## SrCaGe2Se4 (P2/m, #10), +1.2% biaxial strain in the (001) plane
WC results
E_strained − E_unstrained: 1.824 meV/atom
average in-plane stress (tensile positive): 0.939 GPa

## In3Ga2P4As (Imm2, #44), -1.5% biaxial strain in the (001) plane
r2SCAN-L results
E_strained − E_unstrained: 3.852 meV/atom
average in-plane stress (tensile positive): -1.584 GPa

## MgCu2SiS4 (I-42m, #121), +2.25% biaxial strain in the (001) plane, other dimensions held
PBEsol results
E_strained − E_unstrained: 10.39 meV/atom
average in-plane stress (tensile positive): 3.855 GPa

## GaTe (R-3m, #166), +1.5% uniaxial strain along [11-20], other dimensions held
r2SCAN+D3(BJ) results
E_strained − E_unstrained: 1.591 meV/atom
uniaxial stress σ (positive in tension): 1.099 GPa

## HfMoSi2C4 (P3m1), +1% biaxial strain in the (0001) plane
SOGGA11 results
E_strained − E_unstrained: 2.927 meV/atom
average in-plane stress (tensile positive): 3.875 GPa

## TaIrSi (F-43m, #216), -0.75% biaxial strain in the (001) plane
PET-MAD-S 1.6 (machine-learned potential) results
E_strained − E_unstrained: 1.876 meV/atom
average in-plane stress (tensile positive): -2.224 GPa

## BaSrCa2P2O (I4mm, #107), -1% uniaxial strain along [001]
PBEsol results
E_strained − E_unstrained: 0.677 meV/atom
uniaxial stress σ (positive in tension): -0.925 GPa

## ordered Si0.125Ge0.875 (P-4m2, #115), -2% uniaxial strain along [110]
LDA results
E_strained − E_unstrained: 2.769 meV/atom
uniaxial stress σ (positive in tension): -1.898 GPa

## ordered Sn0.5Ge0.5O (P4/nmm, #129), -1% uniaxial strain along [100]
rev-vdW-DF2 results
E_strained − E_unstrained: 0.028 meV/atom
uniaxial stress σ (positive in tension): -0.227 GPa

## Si3C (P-3m1, #164), +2% uniaxial strain along [11-20]
CHGNet 0.3.0 (machine-learned potential) results
remark: doubtful: it relaxed to a cell whose proportions differ from the given one's by over 8%
E_strained − E_unstrained: 1.768 meV/atom
uniaxial stress σ (positive in tension): 2.599 GPa

## B3N2P (Imm2, #44), +2.4% biaxial strain in the (100) plane
GFN1-xTB (tight binding) results
E_strained − E_unstrained: 18.90 meV/atom
average in-plane stress (tensile positive): 15.54 GPa

## ordered Ga0.75Al0.25Sb (Amm2, #38), +1.2% uniaxial strain along [001]
r2SCAN results
E_strained − E_unstrained: 0.834 meV/atom
uniaxial stress σ (positive in tension): 0.774 GPa

## PbCd2SeTe2 (Cm, #8), -0.75% uniaxial strain along [010]
PET-OMAD-S (machine-learned potential) results
E_strained − E_unstrained: 0.197 meV/atom
uniaxial stress σ (positive in tension): -0.233 GPa

## ordered SnS0.4Te0.6 (Cm, #8), +2% biaxial strain in the (001) plane, other dimensions held
SevenNet-0 (machine-learned potential) results
remark: doubtful: it relaxed to a cell whose proportions differ from the given one's by over 8%
E_strained − E_unstrained: 1.149 meV/atom
average in-plane stress (tensile positive): 1.428 GPa

## Au3InSb2 (I4/mmm, #139), +1.8% shear strain between [100] and [001]
SevenNet-l3i5 (machine-learned potential) results
E_strained − E_unstrained: 0.139 meV/atom
shear stress σ_s: 0.108 GPa

## NbO (Pm-3m), +1% uniaxial strain along [111]
PET-OMat-S (machine-learned potential) results
E_strained − E_unstrained: 1.053 meV/atom
uniaxial stress σ (positive in tension): 2.552 GPa

## wurtzite ZnTe (P6_3mc, #186), -2.4% biaxial strain in the (10-10) plane
r2SCAN results
E_strained − E_unstrained: 10.22 meV/atom
average in-plane stress (tensile positive): -2.438 GPa

## AlB2N3 (Cmc21), +1% biaxial strain in the (001) plane
PBEsol results
E_strained − E_unstrained: 3.084 meV/atom
average in-plane stress (tensile positive): 7.035 GPa

## K2HfTeO6 (Fm-3m), +1.2% uniaxial strain along [001]
r2SCAN results
E_strained − E_unstrained: 2.018 meV/atom
uniaxial stress σ (positive in tension): 4.115 GPa

## B4PAsSb2 (Amm2, #38), +1.5% biaxial strain in the (010) plane
vdW-DF3-opt2 results
E_strained − E_unstrained: 6.293 meV/atom
average in-plane stress (tensile positive): 4.328 GPa

## Ga2AlP3 (P3m1, #156), +2% biaxial strain in the (0001) plane
PBEsol+D3(BJ) results
E_strained − E_unstrained: 9.504 meV/atom
average in-plane stress (tensile positive): 3.746 GPa

## Y2H2SeS3 (Pm, #6), -0.75% uniaxial strain along [010]
vdW-DF3-opt1 results
E_strained − E_unstrained: 0.309 meV/atom
uniaxial stress σ (positive in tension): -0.567 GPa

## CdS (P4_2/mnm, #136), -2.4% uniaxial strain along [110]
PET-MAD-S 1.6 (machine-learned potential) results
E_strained − E_unstrained: 1.727 meV/atom
uniaxial stress σ (positive in tension): -0.879 GPa

## Ba2WO5 (Pnma, #62), +2% uniaxial strain along [001]
PET-MAD-S 1.6 (machine-learned potential) results
E_strained − E_unstrained: 2.176 meV/atom
uniaxial stress σ (positive in tension): 2.258 GPa

## rhombohedral perovskite LaAlO3, -1.5% biaxial strain in the (0001) plane
vdW-DF-cx results
E_strained − E_unstrained: 7.143 meV/atom
average in-plane stress (tensile positive): -6.941 GPa

## Na2NiZnO4 (P2/m, #10), +2.4% uniaxial strain along [100], other dimensions held
HISS results
E_strained − E_unstrained: 4.505 meV/atom
uniaxial stress σ (positive in tension): 5.946 GPa

## HfV2Rh9 (P-3m1, #164), +1.6% biaxial strain in the (0001) plane
MACE-MPA-0 (machine-learned potential) results
E_strained − E_unstrained: 10.90 meV/atom
average in-plane stress (tensile positive): 7.263 GPa

## SrTa2S5O (Cm, #8), -1% uniaxial strain along [001]
r2SCAN+rVV10 results
E_strained − E_unstrained: 0.221 meV/atom
uniaxial stress σ (positive in tension): -0.310 GPa

## LiScPb2O6 (R3), +0.8% uniaxial strain along [11-20]
PBEsol results
E_strained − E_unstrained: 0.351 meV/atom
uniaxial stress σ (positive in tension): 1.126 GPa

## Rb5AuI4 (I4/mmm, #139), +1.5% biaxial strain in the (001) plane
optPBE-vdW results
E_strained − E_unstrained: 1.964 meV/atom
average in-plane stress (tensile positive): 0.416 GPa

## Cd6Te5Se (Cm, #8), +1.5% biaxial strain in the (010) plane
bond-order (force field) results
E_strained − E_unstrained: 3.006 meV/atom
average in-plane stress (tensile positive): 0.968 GPa

## GaSb, +3.6% shear strain between [001] and [110]
PET-OMAD-S (machine-learned potential) results
E_strained − E_unstrained: 4.015 meV/atom
shear stress σ_s: 1.252 GPa